[LAK on r2SCAN geometries] amorphous indium gallium zinc oxide with an atomic ratio of In:Ga:Zn = 3:2:1, O atom (bonded to 2 In and 1 Ga at 1.84 to 2.14 Å), defect-free, quenched sample 6 (remark: such values missed their lab check; a learned potential made the glass): ¹⁷O quadrupolar coupling constant C_Q = 5.17 MHz
[TASK] interstitial O near the interface of amorphous Al2O3 on amorphous SiO2, 0.9 Å into the amorphous Al2O3 from interface 2, bonded to 4 Al at charge +2, bonded to 4 Al at charge -2 (remark: one site in one model; the glass itself may hold the carrier; the defect moves or rebonds away from this site; the same calculation in HSE06 missed its lab check): defect level (0/-2) above EV of a-Al₂O₃ = 0.47 eV
[HSE06 on r2SCAN geometries] underdense amorphous InGaZnO₄ of density 4.75 g/cm³, H atom (neighbours Ga at 1.61 Å (which has 3 O), Zn at 1.95 Å (3 O); nearest O at 2.56 and 2.61 Å) at an O vacancy holding two H (charge 0; as two H on metals; the missing O was bonded to 2 In, 1 Ga and 1 Zn; nearest metals In at 2.0 Å, Ga at 2.3 Å, Zn at 2.6 Å, In at 2.6 Å and Zn at 3.5 Å) (remark: such values missed their lab check, which had only other elements; a learned potential made the glass; includes a lasting rearrangement of the glass): quadrupolar coupling C_Q(²H) = 0.067 MHz, η (EFG) = 0.20
[r2SCAN on r2SCAN+rVV10 geometries] slab model of the tetragonal Hf₀.₅Zr₀.₅O₂ (110) surface (P42/nmc, free-standing, 6 cation layers), indexed on a 3.6 × 3.6 × 5.2 Å cell, Hf and Zr in alternate planes, with 2 HCl taken up on each face per 26 Å² cell (remark: not checked against measurements; the bare film is only metastable; it may have no barrier to the lower form; only metastable): mean HCl uptake energy per molecule, relative to the adsorbate-free film (negative if downhill) = -1.568 eV
[r²SCAN] O vacancy decorated with 2 F atoms in the interfacial region of orthorhombic Hf₀.₅Zr₀.₅O₂(100) on amorphous Al₂O₃, 0.0 Å into the amorphous Al2O3 from interface 1 (remark: one site in one model; shallow levels aren't counted; includes a wider rearrangement of the stack): stable charge state with the Fermi level at the VBM of orthorhombic Hf₀.₅Zr₀.₅O₂ = 2 e, favoured charge state with the Fermi level at the conduction band edge of orthorhombic Hf₀.₅Zr₀.₅O₂ = 0.00 e
[r²SCAN] C_i near the SiO₂/4H-SiC(112̄0) interface, 1.3 Å into the amorphous SiO2 from interface 2, bonded to 1 C + 1 H + 1 O + 1 Si at charge +2, bonded to 1 O + 2 Si at charge -2 (remark: one site in one model; one charge is only metastable; the defect moves or rebonds away from this site; the same calculation in HSE06 missed its lab check): +1/0 CTL referenced to the 4H-SiC VBM = -0.01 eV
[HSE06 on r2SCAN+rVV10 geometries] a parallel bilayer of WSi2N4 in AbBcBbA BcCaCcB stacking, under a vertical pressure of 1 GPa, sites lettered from the bottom, anions in capitals (remark: not checked against measurements): atom-averaged electrostatic potential of the upper layer minus that of the lower layer = 155.3 mV
[r²SCAN] am-Ga₂O₃, Ga atom (with a share of the trapped electrons; neighbours O at 1.91, 1.93 and 1.95 Å; nearest metal Ga at 2.45 Å; 1.14 Å from the defect) at an O vacancy with one H 2.5 Å away (charge -1; as H on metal; the missing O was bonded to 3 Ga; the metals nearest to the vacant site are Ga at 1.1 Å, Ga at 1.6 Å, Ga at 2.5 Å, Ga at 3.1 Å and Ga at 3.4 Å) (remark: a learned potential made the glass; metals trap two of the electrons): additional s electron count in the atom's sphere compared with its defect-free value = 0.12
[GGA-PBEsol] Si(111) with a full monolayer of OH groups in on-top sites, band of the antisymmetric deformation of CH3 bonded to Si (6 modes per cell) at the reacting site after the step O-H* + SiMe3(NMe2) → O-SiMe3* + HNMe2, 1.2 nm² cell (remark: not checked against measurements; an idealized termination; the product may have lower forms; rough, from few k-points): IIR per cell (in-plane, x + y) = 9.4 km/mol
[PBEsol ΔSCF on r2SCAN+rVV10 geometries] pristine GaAs(110), surface As atom (bonded to 3 Ga, and to Hf of the adsorbate; 0.1 Å below the adsorbate-free surface's top heavy atom) beside intact adsorbed Hf(NMe2)4, coverage 0.74 per nm² (remark: its lab check passed, but had no case like this; its calibration, in a metal, may not carry over): EB(As 3d5/2) (adsorbate-free surface E_vac = 0, calibrated to one experimental line) = 45.43 eV
[harmonic transition-state theory on optB88-vdW//rev-vdW-DF2] dissociation of adsorbed NH₃ into adsorbed NH₂ and H on I-precovered Mo(321) (6.3 I atoms per nm²), 1.11 nm² cell (remark: the same calculation in rev-vdW-DF2 missed its lab check on clean surfaces' barriers; the barrier may be too high, as the path starts above the reactants' lowest state; the layer rearranges into a higher form than its reference, and a lower one may exist): log10 k_fwd (s⁻¹) at 200 °C = 0.9, log10 k_fwd (s⁻¹) at 300 °C = 2.8, log10 k_fwd (s⁻¹) at 400 °C = 4.2, log₁₀(k_−1/s⁻¹), reverse step, per site with θ = 1 for each reacting adsorbate, T = 300 °C = -2.7
[r2SCAN on r2SCAN+rVV10 geometries] pristine TiN(100), O atom (in C4H10AlO; bonded to C and Al, and to Ti of the surface) of the adsorbed product of the step AlMe2(OiPr) → AlMe(OiPr)* + Me*, coverage 0.86 per nm² (remark: the program warned about the relaxation's electronic state; the product may have lower forms): Bader atomic charge q(O) in the electronic ground state = -1.39 e
[r2SCAN with semicore states] non-crystalline Ga-Zn oxide of metal composition Ga:Zn = 1:5, O atom (bonded to 4 Zn at 1.95 to 2.03 Å) (the lower in coupling of 2 such), defect-free, quenched sample 7 (remark: such values missed their lab check; a learned potential made the glass): ¹⁷O quadrupolar coupling constant C_Q = -1.64 MHz
[optB88-vdW on rev-vdW-DF2 geometries] clean RuAl(110), ordered monolayer of the carboxylic acid C13H26O2 (R-COOH → RCOO* + ½ H2, R = dodecyl), 3.99 molecules per nm², 1 per cell (remark: not checked against measurements; r2SCAN+rVV10's magnetism here may be an artefact; noisy by about 0.05 eV): work function of the surface without the monolayer = 4.91 eV
[r2SCAN+rVV10] amorphous GeS2, reaction S-S + NH3 → S-NH2 + H-S of one molecule with one S-S bond, mean over 3 typical bonds (remark: this method missed its lab check on reaction energies; a learned potential made the glass; many such bonds gave no path; at some sites it includes a lasting rearrangement of the glass): energy change on reaction, starting from the free gas and the gas-free glass (negative when favoured) = 0.37 eV
[rev-vdW-DF2] reaction Rh(CH2CHCHCH2)(Cp)* → Rh(cyclo[CCHCHCHCH])(CH2CHCHCH2)* + H* on Rh(211) precovered with 7.3 CO per nm², 1.78 nm² cell (remark: this method missed its lab check on clean surfaces' barriers; it binds differently on the clean surface): change in transition-state energy from the clean surface, with both energies relative to the gas = 1.50 eV
[harmonic transition-state theory on rev-vdW-DF2] the reaction CoCp(CO)2* → CoCp(CO)* + CO* on Co/Si-terminated CoSi(100) precovered with 15.4 H per nm², 1.56 nm² cell (remark: this method missed its lab check on clean surfaces' barriers; the barrier may be too high, as the path starts above the reactants' lowest state; may be too fast, as any rise to the separated fragments isn't counted): log10 k_fwd (s⁻¹) at 200 °C = 6.2, log10 k_fwd (s⁻¹) at 300 °C = 7.3, log10 k_fwd (s⁻¹) at 400 °C = 8.1, log10 of the reactive sticking probability at 300 °C, assuming no blocking by the layer = -0.1
[ωB97M-V//ωB97X-D3(BJ)] gaseous Cr(CO)5(CNMe), name: pentacarbonyl(methyl isocyanide)chromium: ΔE_relax (cation, neutral geometry → cation geometry) = -0.41 eV
[r2SCAN ΔSCF on r2SCAN+rVV10 geometries] hydroxylated (1̄11) surface of monoclinic HfO₂ (2.3 terminal OH/nm², 2.3 bridging OH/nm², 2.3 H₂O/nm²), Cl atom (bonded to Hf; accepting 2 H bonds from O) of intact adsorbed HfCl4, coverage 0.76 per nm² (remark: not checked against measurements; a bond of the surface opens): Cl 2p3/2 binding energy minus that of Cl bonded to Hf in gaseous HfCl₄ = -2.53 eV, initial-state contribution to the Cl 2p3/2 core-level shift relative to Cl bonded to Hf in gas-phase HfCl₄ = -1.31 eV, final-state relaxation contribution to the Cl 2p3/2 chemical shift from chlorine bonded to hafnium in the free HfCl₄ molecule = -1.22 eV
[harmonic transition-state theory on rev-vdW-DF2] the reaction Ru(dmpd)2* → Ru(dmpd)* + dmpd* on Ru(10-15) precovered with 1.2 dmpd per nm², 1.69 nm² cell, dmpd: 2,4-dimethylpentadienyl (remark: this method missed its lab check on clean surfaces' barriers; an adsorbed state may be short-lived; a lower path may have been missed; the saddle is mainly another motion than the bond's breaking; may be too fast, as any rise to the separated fragments isn't counted; DFT didn't follow the whole path): log10 k_fwd (s⁻¹) at 200 °C = 9.2, log10 k_fwd (s⁻¹) at 300 °C = 10.0, log10 k_fwd (s⁻¹) at 400 °C = 10.5
[r²SCAN] added yttrium atom in amorphous silicon oxycarbide with 9% C and no H, charge +3, mean over cells' lowest sites (remark: this method missed its lab check; the glass is a bond-switching model): distance from Y to its nearest neighbor = 2.19 Å
[RPBE//rev-vdW-DF2] HfI₄(g) + 2 Si₂H₆(g) → HfSi₂(s) + 2 SiI₂(g) + 6 H₂(g) (remark: this method missed its lab check, putting depositions too far uphill): ΔEel for the reaction = 3.08 eV, reaction free energy ΔG(T = 200 °C, pi = 1 bar for each gas) = 0.10 eV, reaction free energy ΔG(T = 300 °C, pi = 1 bar for each gas) = -0.45 eV, reaction free energy ΔG(T = 400 °C, pi = 1 bar for each gas) = -1.02 eV
[r²SCAN] MgO (space group Fm-3m), Al on Mg's site next to B on Mg's site, charge +1, Cs symmetry, local vibrational mode: the highest of 3: KE(defect B)/KE(mode) = 0.67, fractional contribution to the kinetic energy of the mode from one oxygen atom located 1.54 Å from the defect boron = 0.11, kinetic energy distribution (KED) fraction for the more strongly contributing of 2 O atoms located 1.55 Å from the defect B = 0.07, fraction of the mode's kinetic energy on an O atom 1.55 Å from the defect's B (smaller fraction of 2 such atoms) = 0.04, vibration angle of the defect's B atom from a ⟨110⟩ direction = 17 °
[r2SCAN on r2SCAN+rVV10 geometries] unterminated 4H-SiC(112̄0) surface, Cl atom (bonded to Hf, and to Si of the surface; one of 2 alike) of intact adsorbed HfCl4, coverage 0.93 per nm²: Bader atomic charge q(Cl) in the electronic ground state = -0.71 e, Bader charge of Cl with the core hole (hole charge included) = -0.03 e, gain in QTAIM electron population of the adsorbate due to the core hole (exaggerates the charge transfer) = 0.22
[r²SCAN] GaN (space group #186), ordered Sc-for-Ga substitution (1 per 8 Ga sites), wurtzite structure, neutral Ga7ScN8 cell of symmetry P3m1, in tension along [0001], other stresses relaxed: lateral strain ε_lat parallel to [21̄1̄0] at 1% axial extension = -0.2 %, lateral strain ε_lat parallel to [21̄1̄0] at 2.5% axial extension = -0.5 %, lateral strain ε_lat parallel to [21̄1̄0] at 5% axial extension = -1.0 %, lateral strain ε_lat parallel to [21̄1̄0] at 7.5% axial extension = -1.4 %, lateral strain ε_lat parallel to [21̄1̄0] at 10% axial extension = -1.7 %, lateral strain ε_lat parallel to [21̄1̄0] at 12.5% axial extension = -1.9 %
[optB86b-vdW on r2SCAN geometries] WC (space group P-6m2), Ga on W's site, rich limits set by the pure elements or spontaneous vacancies, ignoring other compounds (remark: not checked against measurements): heat of solution of bulk gallium at the W-rich limit = 4.79 eV, heat of solution of bulk gallium at the C-rich limit = 4.30 eV
[ωB97X-D3(BJ)] gas-phase abstraction reaction of WO₂Cl₂ with SiCl₃ to give WO₂Cl and SiCl₄: W–Cl bond distance (reacting bond, first reactant) = 2.25 Å, W–Cl Mayer bond order in the first reactant (reacting bond) = 1.09, q(W) (Hirshfeld, reactant 1) = 0.78 e
[rev-vdW-DF2] Al(CH₃)₂Cl adsorbed on an Al/Sc-terminated Al₃Sc(111) slab already carrying 2.5 Me-amd per nm², 2.03 nm² cell, Me-amd: N,N'-dimethylacetamidinate (remark: this method missed its lab check on clean surfaces): adsorption energy E_ads (negative = bound) = -1.20 eV
[LAK on r2SCAN geometries] bulk AlAs (F-43m) in which 3.12% of the aluminum sites are occupied by zinc (impurity density 6.8×10²⁰ cm⁻³), periodic array of neutral dopants, at the undoped r2SCAN lattice, no spin-orbit coupling (remark: not checked against measurements): ΔEV on doping (host-core aligned) = 0.121 eV, valence-band-edge spectral weight after doping = 91 %, zinc character of the valence band edge = 3.8 %, doping-induced conduction band edge shift (aligned at the host cores) = 0.062 eV, spectral weight retained by the conduction band edge = 99 %, Zn contribution to the conduction band minimum = 1.1 %
[transition-state theory on PBEsol] lone Sb ad-atom on Pd(100) (remark: the same calculation in r2SCAN+rVV10 missed its lab check on barriers; the prefactor is assumed, and may be tenfold off): surface exchange rate per path for the adatom at 25 °C = 1.7e-05 s⁻¹, surface exchange rate per path for the adatom at 100 °C = 0.049 s⁻¹, surface exchange rate per path for the adatom at 250 °C = 440 s⁻¹, surface exchange rate per path for the adatom at 400 °C = 69000 s⁻¹
[r2SCAN molecular dynamics] free monolayer of h-BN, one impact of a neutral 25 eV Ar atom, incident along the normal, aimed at a point 0.1 Å from the middle of the widest gap between the top atoms, on a line that passes 1.35 Å from N at the top and 1.38 Å from B at the top, slab at 0 K, depths below the host's highest atom, negative above it (remark: one trajectory, not a mean): Ek(projectile) at t = 1.2 fs = 25.02 eV, Ek(projectile) at t = 7.1 fs = 24.67 eV, Ek(projectile) at t = 13 fs = 22.22 eV, Ek(projectile) at t = 20.6 fs = 11.49 eV, Ek(projectile) at t = 22 fs = 9.16 eV, Ek(projectile) at t = 49.1 fs = 0.72 eV
[optB88-vdW//rev-vdW-DF2] adsorbed Al(CH₃)₂Cl splitting into adsorbed Al(CH₃)Cl and CH₃ on θ-CuAl₂(101) (Al/Cu-terminated) (remark: the same calculation in rev-vdW-DF2 missed its lab check): Ea from the adsorbed reactant = 0.45 eV, apparent activation barrier, referenced to the gas-phase reactant = -0.85 eV